First-principles data

Ca2 Er3 Te6 (C2/m), (001) facet by r²SCAN+rVV10 -> surface energy 0.70 J/m²
Ba1 In2 Te4 (Cccm), (011) facet by r²SCAN -> surface energy 0.20 J/m²
Mg2In6Sn (P-1), (111) surface by r²SCAN -> surface energy 0.40 J/m²
SrNi3Ge2 (P63/mmc), (10-12) surface, no spin by r²SCAN -> surface energy 1.33 J/m²
Ru2 Sc1 Ta1 (Fm-3m), (211) facet by r²SCAN -> surface energy 2.79 J/m²
Ba1 Bi1 Lu1 O6 Sr1 (Pc), (11-1) facet by r²SCAN -> surface energy 1.10 J/m²
Co3 Fe8 Ho1 Ti1 (Imm2), (130) facet by r²SCAN -> surface energy 2.24 J/m²
Sc8CoCu2 (C2/m), (20-1) surface by r²SCAN -> surface energy 1.42 J/m²
Nb2 Ta3 (I4/mmm), (110) facet by r²SCAN -> surface energy 2.41 J/m²
Rh1 Zr3 (I-42m), (112) facet by r²SCAN -> surface energy 1.73 J/m²
As2 Ni2 Sr1 (I4/mmm), (103) facet, NM calculation by r²SCAN -> surface energy 0.61 J/m²
Fe2VSi (Fm-3m), (110) surface by r²SCAN -> surface energy 2.39 J/m²